Sn2Ta3SbO12 (P1) | GGA-PBEsol | B0 112 GPa
tetragonal SrGaScS4 (No. 125) | GGA-PBEsol | B0 37 GPa
Ba3La (P-6m2) | GGA-PBEsol | B0 12 GPa
orthorhombic AlCoRhNi (No. 47) | HISS (remark: doubtful: it relaxed to a cell whose proportions differ from the given one's by over 8%) | B0 165 GPa
MgLa2HfO6 (R3) | GGA-PBEsol | B0 113 GPa
rhombohedral Hg7S2Se2Te3 (No. 160) | PET-OMat-S (machine-learned potential) | B0 38 GPa
tetragonal Ta2Ru6Al3Zn (No. 107) | MACE-MPA-0 (machine-learned potential) | B0 208 GPa
cubic AgCdIrH6 (No. 216) | GGA-PBEsol | B0 84 GPa
rhombohedral Ba2AgCu (No. 160) | MACE-MPA-0 (machine-learned potential) | B0 12 GPa
YScIn2N4 (P2/m) | PET-OMat-S+D3(BJ) (machine-learned potential) | B0 173 GPa
trigonal CaMg2As2O8 (No. 147) | GGA-PBEsol | B0 80 GPa
monoclinic LiRuO3 (No. 11) | GGA-PBEsol | B0 62 GPa
monoclinic Cu2ZnSiS2Te2 (No. 5) | PET-MAD-S 1.6 (machine-learned potential) | B0 66 GPa
tetragonal LiGaS2 (No. 122) | MACE-MPA-0 (machine-learned potential) | B0 46 GPa
Al3SbS4Se2 (Cm) | GGA-PBEsol | B0 24 GPa
CdSnAs2 (P-4m2) | r²SCAN | B0 56 GPa